With r²SCAN+rVV10, we obtain for PtHf2S5 (C2/m) a volume of 22 Å³/atom.